DFT results

PBEsol+DMFT gives Nd2CuO4 (neodymium cuprate) (space group I4/mmm) (P = 1.5 GPa) a largest lasting moment of a d shell in the paramagnet of 0.174 μB, a largest instantaneous moment of a d shell of 0.765 μB and a mass enhancement of the quasiparticles of 1.687. PBEsol+DMFT predicts that TiOF<sub>2</sub> (space group P4/mmm, #123) has a largest lasting moment of a d shell in the paramagnet of 0.000 μB and a largest instantaneous moment of a d shell of 1.092 μB. PBEsol+DMFT gives ZrTaV4 (space group I212121) a largest lasting moment of a d shell in the paramagnet of 0.291 μB, a largest instantaneous moment of a d shell of 1.911 μB and a mass enhancement of the quasiparticles of 1.196. PBEsol+DMFT predicts that Mn<sub>2</sub>Cr<sub>4</sub>CAs (space group P-3m1, #164) has a largest lasting moment of a d shell in the paramagnet of 0.589 μB, a largest instantaneous moment of a d shell of 2.145 μB and a mass enhancement of the quasiparticles of 1.488. PBEsol+DMFT gives Pb<sub>3</sub>SnMn<sub>2</sub> (space group Fmm2, #42) (-1.2% biaxial strain in the (001) plane) a largest lasting moment of a d shell in the paramagnet of 3.088 μB and a largest instantaneous moment of a d shell of 3.337 μB. PBEsol+DMFT predicts that ZrV<sub>4</sub>S<sub>10</sub> (space group P-3m1, #164) has a largest lasting moment of a d shell in the paramagnet of 0.530 μB, a largest instantaneous moment of a d shell of 1.858 μB and a mass enhancement of the quasiparticles of 1.477. PBEsol+DMFT gives Cs2PdO2 (space group Immm) a largest lasting moment of a d shell in the paramagnet of 0.000 μB and a largest instantaneous moment of a d shell of 0.845 μB. PBEsol+DMFT predicts that Fe3Co3Ni (space group Fmm2) has a largest lasting moment of a d shell in the paramagnet of 2.064 μB and a largest instantaneous moment of a d shell of 2.482 μB.